NaNbO3 (Pna21) by RPBE (remark: doubtful: it includes the strain energy of another functional's geometry) -> E − E(Pm$\bar{3}$m) 4.42 meV atom⁻¹
hexagonal YAlO$_3$ by r2SCAN (remark: doubtful: it includes the strain energy of another functional's geometry) -> E − E(Pm$\bar{3}$m) -3.27 meV atom⁻¹